With transition-state theory on optB88-vdW//r2SCAN+rVV10 (no better than guessing on published processes), we obtain for the initial uptake of Si3H8 with no inhibitor on Si(100)-(2×1) with Cl-Si-Si-Cl dimers versus OH-terminated amorphous SiO2 (4.1 groups/nm²) (precursor at 10 Pa) (remark: r2SCAN+rVV10 missed its lab check on sticking probabilities; first steps on ideal surfaces, not a film's selectivity; one patch of a glass that a learned potential made; the limits are for a further step that takes 1 s or no time; the slab has a lower form; this approach missed its lab check on selectivity; uptake on Cl-terminated Si is rough) a lower limit of log10 of the uptake rate on Cl-terminated Si over that on SiO2 (400 °C) of -4.4, a lower limit of log10 of the uptake rate on Cl-terminated Si over that on SiO2 (500 °C) of -3.9, a lower limit of log10 of the uptake rate on Cl-terminated Si over that on SiO2 (600 °C) of -3.5, a upper limit of log10 of the uptake rate on Cl-terminated Si over that on SiO2 (400 °C) of -3.0, a upper limit of log10 of the uptake rate on Cl-terminated Si over that on SiO2 (500 °C) of -2.5 and a upper limit of log10 of the uptake rate on Cl-terminated Si over that on SiO2 (600 °C) of -2.2.